Simulation summary

Crystal, Space group, System, Theory, Ionization potential (IP) [eV]
Zn₂SSe(010) slab, "Cm, #8", 7.8 Å film, GGA-PBEsol, 5.86